DFT results

DFT-LDA predicts that SbGaP2 in Pmmn has a theoretical band gap E_g of 0.00 eV. DFT (PBE) predicts that orthorhombic PtSi in Pnma (biaxially strained by +1.5% in the (001) plane) has a theoretical band gap E_g of 0.00 eV. Measurements on unstrained PtSi (B31, Pnma) find a band gap of 0 eV (a metal, no gap). hybrid DFT (HSE06) gives a freestanding sheet of ordered W0.5Mo0.5Se2 a theoretical band gap E_g of 1.96 eV. hybrid DFT (HSE06) gives ZnSe2O5 in Pbcn a theoretical band gap E_g of 4.29 eV.